DFT results

Calculations on C2/c FeSiO$_{3}$ clinopyroxene with r²SCAN+U yield a calculated minimum vertical gap between the valence and conduction bands of 2.60 eV.
With HSE06, we obtain for Tl$_{2}$Ag$_{2}$TiS$_{4}$ [I-42m, No. 121] a calculated minimum vertical gap between the valence and conduction bands of 2.86 eV.